Task: estimate the r2SCAN result for rhombohedral La5 N8 Zr3 (R-3m).
Answer: DOS at the Fermi level 0.26 per eV per atom

Task: estimate the r2SCAN result for rhombohedral Ba1 Ga1 In1 Pd1 (R3m).
Answer: DOS at the Fermi level 0.76 per eV per atom

Task: estimate the r2SCAN result for La11Ru3C18 (R-3).
Answer: DOS at the Fermi level 0.34 per eV per atom

Task: estimate the r2SCAN result for cubic Gd4 Mg1 Rh1 (F-43m).
Answer: DOS at the Fermi level 0.65 per eV per atom